compound; space group; system; method; result
Nb₄Mo₂Si₃Ge; Amm2; -; r2SCAN meta-GGA; "polycrystalline shear wave velocity 4.009 km s⁻¹; Debye temperature Θ_D from the average sound velocity 531.2 K"
MgSn₃O₄; -; neutral magnesium vacancy defect (VMg) in a sheet, 32 atoms per supercell; HSE06 hybrid DFT; "calculated largest E_g near the Fermi energy 1.733 eV; calculated HOMO-LUMO energy gap ΔE_HL 1.441 eV; net spin magnetisation per cell 2 μ_B; max. atomic spin moment m_s 0.115 μ_B"